Simulation summary

Y<sub>4</sub>PdTeSe<sub>2</sub> in P2/m, no. 10 was studied in r²SCAN+rVV10, where its plasma frequency equals 2.94 eV, its rms Fermi velocity equals 3.89 ×10⁵ m/s, its resistivity times mean free path equals 23.3 ×10⁻¹⁶ Ω m², its lowest plasma frequency equals 2.44 eV, its highest plasma frequency equals 3.35 eV and its resistivity times mean free path along best axis equals 18.1 ×10⁻¹⁶ Ω m².